Calculations on an O atom (bonded to 1 In, 1 Ga and 2 Zn; 2.74 Å from the defect) at an O vacancy holding one H (charge -1; as H on metal; the missing O was bonded to 2 In and 2 Zn; nearest metals Zn at 1.7 Å, Zn at 2.0 Å, In at 2.1 Å, In at 2.1 Å and In at 3.1 Å) in a-In–Ga–Zn–O with cation ratio In:Ga:Zn = 1:1:2 with LAK on r2SCAN geometries (remark: such values missed their lab check; a learned potential made the glass; it may ionize in a larger cell; metals trap two of the electrons, and in HSE06 such forms are almost never as stable as charge +1) yield a ¹⁷O QCC (C_Q) of -3.30 MHz.
With HSE06 on r2SCAN geometries, we obtain for an O atom (bonded to 4 Zn; 3.14 Å from the defect) at an O vacancy (charge +2; the missing O was bonded to 2 In and 2 Zn; nearest metals In at 2.2 Å, Zn at 2.5 Å, Zn at 2.5 Å, Zn at 2.9 Å and Zn at 3.2 Å) in a-In–Ga–Zn–O with cation ratio In:Ga:Zn = 5:1:6 (remark: such values missed their lab check; a learned potential made the glass; includes a lasting rearrangement of the glass) a ¹⁷O QCC (C_Q) of 2.05 MHz.
Calculations on an O atom (neighbours Zn at 1.98 Å (which has 4 O), Zn at 2.00 Å (5 O), Zn at 2.08 Å (4 O), In at 2.18 Å (5 O); 2.71 Å from the defect) at an O vacancy (charge +2; the missing O was bonded to 2 In and 1 Zn; nearest metals Zn at 2.3 Å, In at 2.3 Å, In at 2.8 Å, In at 3.1 Å and In at 3.2 Å) in a-In–Ga–Zn–O with cation ratio In:Ga:Zn = 2:1:3 with HSE06 on r2SCAN geometries (remark: such values missed their lab check; a learned potential made the glass) yield a ¹⁷O QCC (C_Q) of 2.01 MHz and a quadrupolar asymmetry of 0.40.
Calculations on an O atom (bonded to 3 In and 1 Ga; 3.14 Å from the defect) at interstitial H (charge -1; as a hydroxyl; nearest metals In at 2.3 Å, In at 2.4 Å, In at 2.7 Å, In at 2.9 Å and In at 2.9 Å) in non-crystalline In-Ga oxide of metal composition In:Ga = 3:1 with LAK on r2SCAN geometries (remark: such values missed their lab check; a learned potential made the glass; metals trap two of the electrons, and in HSE06 such forms are almost never as stable as charge +1) yield a ¹⁷O QCC (C_Q) of 2.66 MHz.
Calculations on an O atom (bonded to 3 Ga; 3.73 Å from the defect) at an O vacancy with one H 3.2 Å away (charge -1; as H on metal; the missing O was bonded to 3 Ga; the metals nearest to the vacant site are Ga at 1.6 Å, In at 1.8 Å, Ga at 2.1 Å, Ga at 3.1 Å and Ga at 3.4 Å) in amorphous In-Ga oxide (In:Ga = 1:5) with LAK on r2SCAN geometries (remark: such values missed their lab check; a learned potential made the glass; metals trap two of the electrons, and in HSE06 such forms are almost never as stable as charge +1) yield a ¹⁷O QCC (C_Q) of 6.21 MHz.
With r²SCAN, we obtain for an O atom (bonded to 2 Ga; 3.18 Å from the defect) at an O vacancy (charge +2; the missing O was bonded to 3 Ga; nearest metals Ga at 1.6 Å, Ga at 2.5 Å, Ga at 2.7 Å, Ga at 3.2 Å and Ga at 3.3 Å) in Ga2O3 (amorphous) (remark: such values missed their lab check; a learned potential made the glass) a ¹⁷O QCC (C_Q) of -6.10 MHz and a quadrupolar asymmetry of 0.51.
Calculations on an O atom (bonded to 3 Ga; 3.03 Å from the defect) at interstitial H (charge -1; as H on metal; nearest metals Zn at 1.7 Å, Zn at 1.8 Å, Ga at 3.0 Å, Ga at 3.1 Å and Ga at 3.1 Å) in non-crystalline Ga-Zn oxide of metal composition Ga:Zn = 1:1 with LAK on r2SCAN geometries (remark: such values missed their lab check; a learned potential made the glass; usually not the lowest form at this charge) yield a ¹⁷O QCC (C_Q) of 5.74 MHz.
With LAK on r2SCAN geometries, we obtain for an O atom (bonded to 1 Ga and 2 Zn at 1.79 to 1.94 Å) in a-In–Ga–Zn–O with cation ratio In:Ga:Zn = 1:3:6 (sample 6, generated by quenching, no defect introduced) (remark: such values missed their lab check; a learned potential made the glass) a ¹⁷O QCC (C_Q) of -3.92 MHz.
Calculations on an O atom (bonded to 4 Ga; 2.74 Å from the defect) at an O vacancy with one H 3.9 Å away (charge +1; as H on metal; the missing O was bonded to 3 Ga; the metals nearest to the vacant site are Ga at 1.8 Å, Ga at 2.1 Å, Ga at 2.4 Å, Ga at 2.9 Å and Ga at 3.2 Å) in non-crystalline Ga-Zn oxide of metal composition Ga:Zn = 5:1 with r²SCAN (remark: such values missed their lab check; a learned potential made the glass) yield a ¹⁷O QCC (C_Q) of -2.50 MHz and a quadrupolar asymmetry of 0.59.
With HSE06 on r2SCAN geometries, we obtain for an O atom (bonded to 2 Ga and 2 Zn; 2.72 Å from the defect) at an O vacancy holding two H (charge +2; as one H on metal and a hydroxyl; the missing O was bonded to 2 Ga and 1 Zn; nearest metals Ga at 1.7 Å, Zn at 2.0 Å, Ga at 2.5 Å, Zn at 2.9 Å and Ga at 3.1 Å) in non-crystalline Ga-Zn oxide of metal composition Ga:Zn = 2:1 (remark: such values missed their lab check; a learned potential made the glass; includes a lasting rearrangement of the glass) a ¹⁷O QCC (C_Q) of -4.29 MHz.
With LAK on r2SCAN geometries, we obtain for an O atom (bonded to 2 In and 2 Zn; 2.87 Å from the defect) at an O vacancy holding two H (charge 0; as two H on metals; the missing O was bonded to 2 In and 2 Zn; nearest metals Zn at 2.1 Å, Zn at 2.1 Å, In at 2.2 Å, In at 2.8 Å and Zn at 3.2 Å) in non-crystalline In-Zn oxide of metal composition In:Zn = 1:5 (remark: such values missed their lab check; a learned potential made the glass) a ¹⁷O QCC (C_Q) of 2.60 MHz.
Calculations on an O atom (bonded to 3 Ga; 3.70 Å from the defect) at interstitial H (charge +1; as a hydroxyl; nearest metals Ga at 2.5 Å, Ga at 2.7 Å, Ga at 2.7 Å, In at 2.7 Å and Ga at 3.3 Å) in non-crystalline In-Ga oxide of metal composition In:Ga = 1:2 with r²SCAN (remark: such values missed their lab check; a learned potential made the glass) yield a ¹⁷O QCC (C_Q) of 5.30 MHz and a quadrupolar asymmetry of 0.48.
With r²SCAN, we obtain for an O atom (bonded to 3 In and 1 Ga; 3.75 Å from the defect) at interstitial H (charge -1; as H on metal; nearest metals In at 1.8 Å, In at 2.2 Å, Zn at 2.8 Å, In at 3.2 Å and Ga at 3.4 Å) in amorphous In-Ga-Zn oxide (In:Ga:Zn = 3:2:1) (remark: such values missed their lab check; a learned potential made the glass; usually not the lowest form at this charge) a ¹⁷O QCC (C_Q) of 3.30 MHz and a quadrupolar asymmetry of 0.88.
With HSE06 on r2SCAN geometries, we obtain for an O atom (bonded to 3 Ga; 3.46 Å from the defect) at interstitial H (charge -1; as a hydroxyl; nearest metals Ga at 2.4 Å, Ga at 2.4 Å, Ga at 2.5 Å, In at 2.6 Å and Ga at 2.8 Å) in a-In–Ga–Zn–O with cation ratio In:Ga:Zn = 1:4:1 (remark: such values missed their lab check; a learned potential made the glass; metals trap two of the electrons, and in HSE06 such forms are almost never as stable as charge +1; includes a lasting rearrangement of the glass) a ¹⁷O QCC (C_Q) of 6.45 MHz.
With HSE06 on r2SCAN geometries, we obtain for an O atom (bonded to 3 Ga; 3.38 Å from the defect) at an O vacancy holding one H (charge +1; as H on metal; the missing O was bonded to 1 In and 2 Ga; nearest metals Ga at 1.9 Å, Ga at 1.9 Å, In at 2.4 Å, In at 3.4 Å and Ga at 3.5 Å) in amorphous In-Ga oxide (In:Ga = 1:1) (remark: such values missed their lab check; a learned potential made the glass) a ¹⁷O QCC (C_Q) of 5.25 MHz.
Calculations on an O atom (bonded to 4 Zn; 2.97 Å from the defect) at an O vacancy holding one H (charge +1; as H on metal; the missing O was bonded to 1 Ga and 3 Zn; nearest metals Zn at 1.7 Å, Zn at 2.1 Å, Zn at 2.2 Å, Ga at 3.0 Å and Zn at 3.4 Å) in non-crystalline Ga-Zn oxide of metal composition Ga:Zn = 1:5 with HSE06 on r2SCAN geometries (remark: such values missed their lab check; a learned potential made the glass) yield a ¹⁷O QCC (C_Q) of -1.35 MHz.